## amorphous HfO2 with 6.7 OH per nm², Hf atom (in C11H24HfN3; bonded to 3 N and 5 C, and to 2 O of the surface) of reacted HfCp(NMe2)3 (split into C9H17HfN2 (on O) and C2H7N (with H from the slab, with no bond to the surface)), coverage 0.84 per nm²
PBEsol ΔSCF on r2SCAN+rVV10 geometries results
remark: its lab check passed, but had no case like this; one small patch, and a learned potential made the glass; its calibration, in a metal, may not carry over; other products may be lower; less sure for a transition metal in a compound
Hf 4f7/2 XPS binding energy referred to the vacuum level of the surface before adsorption and calibrated to a single measured peak: 19.60 eV